Simulation summary

crystal; space group; system; method; remark; result; lab value
Ti2Pd5(31-2) surface; C2/c, #15; -; r2SCAN; -; specific surface energy 1.82 J/m2; -
SrCa(O2)(OH)2; P21/m, #11; -; r2SCAN; -; bulk modulus B0 41 GPa; -
Zr5Ge4; P63/mcm, #193; -; LDA; -; formation energy per atom -0.92 eV per atom; -
La3AlTiS7; P63, #173; -; HSE06; -; calculated electronic band gap 1.25 eV; -
CoNiPt; Imm2, #44; -; r2SCAN; -; formation energy per atom -0.10 eV per atom; -
Sc4C2SbF2; P63/mmc, #194; -; r2SCAN; -; "D_calc 4.58 g/cc; signed distance to the hull of all other phases (positive above) 14 meV/atom; crystal binding energy relative to isolated atoms 5.84 eV per atom; DOS at the Fermi level 0.18 per eV per atom"; -
Nb2Au2C; P-3m1, #164; -; r2SCAN; -; cell volume per atom 15.6 Å^3/atom; -
Tl2PdSnSe4; I4/mcm, #140; -; r2SCAN; -; "D_calc 7.05 g/cc; signed distance to the hull of all other phases (positive above) 11 meV/atom; crystal binding energy relative to isolated atoms 3.17 eV per atom"; -
Mn(SO4)(SeO3); P-3, #147; -; HSE06; -; calculated electronic band gap 2.58 eV; -
Co2Zr9S6; P-62m; -; r2SCAN; -; formation energy per atom -1.23 eV per atom; -
CrRuCl6; R3, #146; -; r2SCAN+U+rVV10; -; magnetization M 0.00 Bohr magnetons per atom; -
NaLiSrRuSi; P4/nmm; face: (0 0 1); r2SCAN; -; contribution of {001} to the surface area of the equilibrium crystal shape (ECS) 54 %; -
CrSiTeO8; C2221, #20; -; HSE06; -; calculated electronic band gap 3.51 eV; -
La4Si3O12; I-43d; -; HSE06; -; calculated direct gap Eg^dir 6.44 eV; -
AlNbO3; P-62m, #189; -; r2SCAN; -; cell volume per atom 10.5 Å^3/atom; -
Os4ZnGa6Si(120) surface; P2, #3; -; r2SCAN; may be polar; specific surface energy 1.79 J/m2; -
MoSi7Se8S7Br; P1; -; a learned potential, on a structure that the potential relaxed and DFT didn't; -; "mean atomic volume of the structure optimised with a machine-learned potential and not with DFT 24.89 Å^3/atom; MLIP formation energy (MLIP-relaxed structure, no DFT relaxation) -0.550 eV per atom; ΔE_MLIP vs. competing phases (MLIP-relaxed, not DFT-relaxed) 137 meV/atom"; -
NaZr6Al6C9Sb2; P-3m1, #164; -; r2SCAN+rVV10; -; "D_calc 5.36 g/cc; signed distance to the hull of all other phases (positive above) 34 meV/atom; crystal binding energy relative to isolated atoms 6.25 eV per atom; DOS at the Fermi level 0.25 per eV per atom"; -
TlAg2InS4; I-4; neutral Ag vacancy; r2SCAN+rVV10; -; total magnetic moment change ΔM upon vacancy formation 0.00 μB; -
BiNbO4; Pnna, #52; Zr_Nb center; r2SCAN, against HSE06's band edges; -; donor ionization energy 3.50 eV; -
Sb7Te; R3m, #160; -; r2SCAN+D4; -; formation energy per atom 0.03 eV per atom; -
Ru3IrGa3Si2; I4mm, #107; -; r2SCAN; -; calculated electronic band gap 0.00 eV; -
Ti3Ru6AlSi2; C2/m; (13-3) surface; r2SCAN; -; specific surface energy 2.63 J/m2; -
GeS2; P42/nmc; N on S's site; r2SCAN+rVV10, against HSE06's band edges; -; "trap depth of the deepest defect level, relative to the nearest band edge 0.97 eV; N acceptor ionization energy 0.97 eV"; -
Ti2Bi2N; P-3m1, #164; -; r2SCAN; -; "D_calc 8.78 g/cc; signed distance to the hull of all other phases (positive above) 57 meV/atom; crystal binding energy relative to isolated atoms 4.58 eV per atom; DOS at the Fermi level 0.48 per eV per atom"; -
CsMoReO7; Cmc21, #36; -; r2SCAN+U+rVV10; -; bulk modulus B0 40 GPa; -
Sc2Se3; Fddd, #70; -; HSE06; -; "calculated direct gap Eg^dir 1.39 eV; calculated energy gap including spin-orbit interaction 1.22 eV"; band gap = 2.13 eV
LaNiZn(10-12) surface; P-62m, #189; spin-paired calculation; r2SCAN; -; WF 2.98 eV; -
Mg3Co4ZnGe3Sb; P4/nmm; -; r2SCAN; -; "largest local moment 0.89 μB; μ_0M_s 0.00 T; magnitude of the spin polarization at the Fermi level 0.00 %; E(lowest non-FM order) − E(FM) -17 meV per magnetic atom"; -
RbInTe2; I4/mcm, #140; -; r2SCAN+rVV10; -; bulk modulus B0 21 GPa; -
Cs2NaYBr6; P21/c, #14; -; r2SCAN+U ΔSCF, scaled to measurement; -; predicted lowest Ce³⁺ 4f → 5d excitation energy 3.47 eV; -
B3ON2F; Pnma, #62; -; HSE06; -; calculated electronic band gap 6.35 eV; -